{"compound": "atomic I adsorbed on Si-terminated PtSi(011) (axes b < a < c) precovered with 3.8 CH3 per nm²", "system": "1.58 nm² cell", "method": "r2SCAN+rVV10//rev-vdW-DF2", "remark": "the same calculation in rev-vdW-DF2 missed its lab check on clean surfaces", "E_ads (negative if bound) [eV]": -2.98, "adsorption energy penalty vs. the clean surface (positive = weaker binding) [eV]": -0.10}
{"compound": "clean Cu(111) surface", "system": "surface Cu atom (bonded to 9 Cu, and to N of the adsorbate; 0.3 Å above the adsorbate-free surface's top heavy atom; Cu-Cu 2.52 to 2.71 Å, Cu-adsorbate N 2.34 Å) beside intact adsorbed W(NtBu)2(NMe2)2, coverage 0.67 per nm²", "method": "r2SCAN on r2SCAN+rVV10 geometries", "ground-state Bader charge of Cu [e]": 0.09, "final-state partial charge on Cu from Bader analysis, including the charge of the core hole [e]": 0.59}
{"compound": "freestanding (110)-oriented rutile TiO₂ (P42/mnm) film 6 cation layers thick", "system": "2×1 cell, bare, doped with 1 Ba for Ti and 1 O vacancy per 38 Å² cell, dopants in the middle layers", "method": "r2SCAN+rVV10", "remark": "not checked against measurements; the k-mesh can miss a band edge", "ionization energy of the surface with the higher vacuum level [eV]": 7.77, "ionisation energy on the lower-vacuum-level side [eV]": 7.11, "electron affinity referenced to the higher of the slab's two vacuum levels [eV]": 6.00, "electron affinity of the surface with the lower vacuum level [eV]": 5.34, "calculated energy gap (counting any surface states) [eV]": 1.8}
{"compound": "the reaction cyclo[CH(SiI2)CHCHCHCH]* → (Cp)* + SiI2* on Sc/Si-terminated ScSi(010) (axes c < a < b)", "method": "rev-vdW-DF2", "remark": "a reactant or product has no intact minimum; further bonds break past the saddle", "Si-C separation at the saddle point for the dissociating bond [Å]": 2.80, "transition-state imaginary-mode wavenumber with immobile slab atoms, sign dropped [cm-1]": 121, "net Bader charge on the adsorbate in the activated complex [e]": -1.31, "ZPE difference between transition state and initial state [eV]": 0.04}
{"compound": "amorphous In-Zn mixed oxide with a molar In-to-Zn ratio of 1:5", "system": "O atom (bonded to 4 Zn; 2.73 Å from the defect) at an O vacancy holding two H (charge 0; as two H on metals; the missing O was bonded to 4 Zn; nearest metals Zn at 1.7 Å, Zn at 2.0 Å, Zn at 2.1 Å, Zn at 2.6 Å and In at 3.1 Å)", "method": "r2SCAN", "remark": "not checked against measurements; a learned potential made the glass; with the core hole its sign may differ", "O 1s binding energy shift in the initial-state approximation, relative to the O mean in the pristine film [eV]": 0.20, "initial-state contribution to the O 1s binding energy shift, referenced to the same atom with no defect present [eV]": -0.08}
{"compound": "GaN(10-10) fully covered with Ga–NH₂ and N–H groups (one adsorbate per top-layer Ga or N)", "system": "band of the bend of NH bonded to three Ga (2 modes per cell) at the reacting site after the step N-H* + HfCl4 → N-HfCl3* + HCl, 1.0 nm² cell", "method": "r2SCAN+rVV10", "remark": "not checked against measurements; the product may have lower forms", "out-of-plane IR intensity per cell [km/mol]": 6.6}
{"compound": "hexagonal La2O3", "space_group": "P-3m1", "system": "Fe on La's site, net spin 6 μB at charge +1 and 5 μB at charge 0", "method": "HSE06", "remark": "the host also self-traps holes; such energies were too low in their lab check", "vertical absorption energy for exciting a valence band electron to the defect at charge +1 [eV]": 1.84}
{"compound": "substitutional Zn on an Hf site near the amorphous HfO₂/amorphous InGaZn₄O₇ interface", "system": "5.9 Å into the amorphous HfO2 from interface 1, at a site bonded to 6 O", "method": "HISS", "remark": "one site in one model; includes a wider rearrangement of the stack; involves a charge at which the stack's own anions bond to each other; not converged with the cell's size; the same calculation in HSE06 missed its lab check", "U_eff = E(q+1) + E(q−1) − 2E(q) at q = -1 [eV]": -0.82}